Simulation summary

Compound	Space group	System	Theory	Remark	Result
ScInAl2O6	P-3m1	-	DFT-PBEsol	-	harmonic average of the effective mass of holes over crystal directions 1.540 m₀
MgLi2Sb2O7	I4/mmm	at a pressure of 12 GPa	DFT-PBE	-	cell volume per atom 10.5 Å³/atom
Au7In3Sn2Bi3	P3m1	-	PET-MAD-S 1.6 (machine-learned potential)	-	Hill-averaged shear modulus G_H 3.36 GPa; VRH-averaged elastic modulus E 9.89 GPa; elastic constant C11 74.61 GPa; elastic constant C12 69.09 GPa; elastic constant C13 59.52 GPa; elastic constant C33 64.11 GPa
WSSe	-	two-dimensional crystal, biaxial in-plane strain ε = +1.6%	PW91	-	conduction-band effective mass 0.32 m₀
Al2YLaO6	Imm2	-	AM05	doubtful	harmonic average of the effective mass of holes over crystal directions 1.031 m₀
ZrSiGe2	P3m1	-	DFT-PBEsol	-	near-Fermi-level density of states (DOS, window half-width ≈ 0.2 eV) 0.492 states/eV per atom; average Fermi velocity 2.054 10⁵ m/s
InSc4N5	I4/m	(100) biaxial strain, ε = -1.6%	DFT-PBE	-	cell volume per atom 11.6 Å³/atom
GaInPSb	R3m	-	DFT-PBEsol	-	near-Fermi-level density of states (DOS, window half-width ≈ 0.2 eV) 0.144 states/eV per atom